compound	symmetry	system	theory	remark	result
manganese at the coincidence-lattice interface between Mo(110) and the Si-terminated (111) face of cubic 3C-SiC	-	area per solute 0.84 nm², supercell with 6:5 surface cells, rotation angle 19.5°, in-plane strains in SiC of 2.3% and 0.2%	DFT (r2SCAN)	this method missed its lab check; an idealized interface, with no sites tried inside the SiC; includes a transfer of charge that parted faces wouldn't have	solute-induced change in the work of separation per solute atom in the Rice-Wang model, solute on the SiC side after fracture (negative = embrittling) -0.06 eV; W_sep(segregated) − W_sep(clean) per unit area, solute on the SiC fracture surface -0.01 J/m²
an isolated pair of neutral Sb and Re atoms	-	lowest electronic state found, relative to the separate atoms	scalar-relativistic Hartree-Fock	not checked against measurements	potential energy of interaction with the atoms 0.4 Å apart 8351.8 eV; potential energy of interaction with the atoms 0.45 Å apart 5780.2 eV; potential energy of interaction with the atoms 0.5 Å apart 4133.2 eV; potential energy of interaction with the atoms 0.6 Å apart 2269.4 eV; potential energy of interaction with the atoms 0.7 Å apart 1303.9 eV; potential energy of interaction with the atoms 0.8 Å apart 771.4 eV
NiSi	Pnma	randomly placed Si vacancies, 12.0 per 100 lattice sites, or 24% of the Si sites	DFT (PBEsol)	the lattice partly rebuilt itself on relaxing; a cell changed shape, which a film might not allow	shortest Si–Si distance 2.34 Å; closest Si···Ni contact 2.15 Å; shortest Ni–Ni distance 2.33 Å
gaseous FeI2(CO)2	-	name: dicarbonyldiiodoiron	binary-encounter-Bethe (BEB) theory on Hartree-Fock orbitals with an ωB97M-V threshold	not checked against measurements; its ionization threshold is unsure; Hartree-Fock's electronic state may differ from DFT's; a ground state's spin is unsure	peak electron-impact TICS 17.8 Å²; electron kinetic energy at the ionisation cross-section peak (E_peak) 66 eV
silicon adatom on titanium (0001)	-	-	r2SCAN+rVV10	this method missed its lab check on barriers	ΔE_hop, easy direction 0.040 eV; exchange diffusion barrier with a surface atom 1.081 eV
bare bixbyite In2O3(111)	-	reaction InCl3(NMe3)* + NMe3(g) → InCl3(NMe3)2* at a top In atom (originally bonded to 5 O), 1.78 nm² cell	HSE06-D3(BJ)//r2SCAN+rVV10	not checked against measurements; a state may be metastable	ligand-uptake reaction energy -0.03 eV
Mo(CH2CHCH2)* + O* → Mo(CH2CCH2)* + OH* step on the (111) surface of Mo	-	-	optB88-vdW//rev-vdW-DF2	this method puts whole depositions too far uphill	surface reaction energy ΔE, each adsorbate in its own cell 0.62 eV
gaseous PtH(CH3)2I	-	-	ωB97X-D3(BJ)	-	magnitude of the dipole moment 4.17 D
gaseous HfHCl3	-	-	PBE0-D3(BJ)	-	distance from the central Hf to the ligand H atom 1.811 Å; distance from the central Hf to the ligand Cl atom 2.302 Å; intrinsic atomic orbital partial charge on the central hafnium 1.22 e; Bader partial charge on the Hf centre 2.36 e
wz-AlN:Be,Sn with 4.17% Be and 4.17% Sn as percentages of all cation sites	-	σ = 0, monodomain, single SQS configuration, Al44Be2Sn2N48	DFT (PBEsol)	the same calculation in r2SCAN+rVV10 missed its lab check	33 component of the piezoelectric strain tensor d 6.1 pm/V; 31 component of the piezoelectric strain tensor d -2.5 pm/V; 15 component of the piezoelectric strain tensor d -3.2 pm/V; d33,f (clamped film, along c) 4.53 pm/V
InP (indium monophosphide)	F-43m, No. 216	[111] tensile test under a steady hydrostatic tensile preload of 2 GPa, otherwise free to deform, stress and strain zeroed after preloading	RPBE	not checked against measurements	ideal tensile strength (first maximum of the true stress) 6.96 GPa; engineering tensile strain at peak stress 12.5 %
imidazole adsorbed on amorphous HfO2 with 6.7 OH per nm²	-	molecular adsorbate, areal density 0.84 nm⁻²	r2SCAN+rVV10	one small patch, and a learned potential made the glass	slab deformation energy 0.35 eV; ΔE_def of the adsorbate 0.04 eV; interaction energy between the distorted adsorbate and distorted surface -1.91 eV; dispersion component of the adsorption energy from the nonlocal correlation functional -0.45 eV
Cu (copper)	Fm-3m, No. 225	F_Cu-N_i pair, supercell size: 108 sites	DFT (r2SCAN)	not checked against measurements	binding energy of the lowest-energy configuration found (positive = attractive) 0.337 eV
gas-phase reaction AlCl2(Me-amd) → AlCl(Me-amd) + Cl	-	Me-amd: N,N'-dimethylacetamidinato	a collision-limit estimate on r2SCAN-D4//PBE0-D3(BJ)	not checked against measurements; a structure keeps a stray imaginary mode	log10(k∞,max/s⁻¹) at 200 °C -39.3; log10(k∞,max/s⁻¹) at 300 °C -29.4; log10(k∞,max/s⁻¹) at 400 °C -22.5
amorphous In-Zn oxide (In:Zn = 1:3)	-	O atom (bonded to 2 In and 2 Zn at 1.98 to 2.29 Å), defect-free, quenched sample 1	r2SCAN with semicore states	such values missed their lab check; a learned potential made the glass	electric quadrupole coupling constant C_Q of the O-17 nucleus 3.16 MHz
Al3Li	Pm-3m, No. 221	vacancies created by randomly removing Li atoms, Li-site fraction 23%, overall site fraction 5.8/100	DFT (PBEsol)	-	g(E_F), electronic density of states per atom at the Fermi level 0.35 states/(eV atom)
Σ19 CSL symmetric tilt boundary on (331) with misorientation axis [1-10] in body-centred cubic Nb	-	-	DFT (r2SCAN)	may depend on the cell's size	maximum interstitial hole radius (hole center to nearest nucleus) 2.18 Å
amorphous InGaZnO4 surface with OH at an areal density of 6.9 nm⁻²	-	Si atom (in a molecule with no bond to the surface; bonded to N and 3 C; one of 2 alike) of intact adsorbed SiMe3(NHSiMe3), θ = 0.86 nm⁻²	PBEsol ΔSCF on r2SCAN+rVV10 geometries	its lab check passed, but had no case like this; one small patch, and a learned potential made the glass; the surface is metastable, as it has a lower form	Si 2p3/2 BE (vs. E_vac of the adsorbate-free surface, one-point calibration to experiment) 105.37 eV
the asymmetric 27.8° grain boundary (2 -8 7)/(-10 4 1) (Σ13) in L12 Ni3Si	-	-	r2SCAN + Landauer transport	this method missed its lab check on pure metals' clean boundaries; may depend on the cell's size	area-specific resistance 7.63 fΩ m²; mean electron reflection probability for incidence from the (2 -8 7) grain 71.0 %; mean electron reflection probability for incidence from the (-10 4 1) grain 69.8 %; ballistic Landauer conductance per unit area 0.09225 ×10¹⁵ S/m²
silanol-terminated SiO2(101) in the α-cristobalite structure, α_OH = 4.9 OH/nm² (single silanols only)	-	reaction O-MoCl4* + H2O → O-MoCl3(OH)* + HCl (co-reactant's ligand exchange; following O-H* + MoCl5 → O-MoCl4* + HCl; the grafted Mo is bonded to one O of the surface), 1.63 nm² simulation cell	transition-state theory on HSE06-D3(BJ)//r2SCAN+rVV10	r2SCAN+rVV10 missed its lab check on barriers; a lower path may exist; the products lie above the transition state	log10 of the gas-surface reaction rate in s⁻¹ per free site at a reactant gas pressure of 1 Torr and 200 °C 1.1; log10 of the gas-surface reaction rate in s⁻¹ per free site at a reactant gas pressure of 1 Torr and 300 °C 1.1; log10 of the gas-surface reaction rate in s⁻¹ per free site at a reactant gas pressure of 1 Torr and 400 °C 1.0; common logarithm of the rate constant in s⁻¹ for the adsorbed reactant to cross the barrier at 100 °C 0.6; common logarithm of the rate constant in s⁻¹ for the adsorbed reactant to cross the barrier at 200 °C 3.1; common logarithm of the rate constant in s⁻¹ for the adsorbed reactant to cross the barrier at 300 °C 4.7
otherwise uncovered Si(001)-2×1 surface, one C atom buried just below the reacting site	-	reaction SiH2Cl* → SiH2* + Cl* (decomposition of an adsorbed fragment; the group's Cl moves to a surface Si atom that is two bonds from its site, and its Si atom bonds to a surface Si atom that is two bonds from its site) at the two atoms of one dimer (Si-SiH2Cl and Si-Cl), 2.36 nm² simulation cell	r2SCAN+rVV10	other bonds change too	zero-point energy difference between transition state and initial state -0.05 eV
NH2CH2CH2⁻ formation through loss of neutral NH2 in DEA to gaseous H2NCH2CH2NH2	-	parent molecule: ethylenediamine	r2SCAN-D4//ωB97X-D3(BJ)	not checked against measurements	thermodynamic threshold (T = 0 K) 3.22 eV
unsupported (001) nanosheet comprising 6 cationic layers of antipolar Pbca-ZrO2	-	indexing cell 10.1 × 5.3 × 5.1 Å, biaxial strain: -1.5%, adsorbates: none	r2SCAN+rVV10	not checked against measurements	surface energy per unit area (mean of both faces, relative to the equally strained crystal) 2.0 J/m²; energy with respect to strain-free monoclinic bulk (P21/c) 589.3 meV per cation; energy of the equally strained parent crystal relative to the unstrained bulk monoclinic (P21/c) phase 44.3 meV per cation; magnitude of the vacuum-level step across the film 0.00 eV
β-trisilicon tetranitride	-	interstitial Pt, charge +1, spin 1/2, about Ci symmetry, nucleus: N with 3 Si at 1.77 Å and 1 Pt at 2.40 Å, 2.4 Å from the atom with the most spin, mean of 4 alike	r2SCAN on HSE06 geometries	in a test radical the isotropic part was over 25% off the all-electron value	isotropic ¹⁴N hfcc 20.2 MHz; ¹⁴N dipolar HFCC A_dip (A∥ = A_iso + 2A_dip) 4.43 MHz